First-principles data

| crystal | symmetry | method | ΔEf [eV per atom] |
|---|---|---|---|
| La₄Al₆O₁₅ | C2/c, #15 | HSE06 hybrid DFT | -3.29 |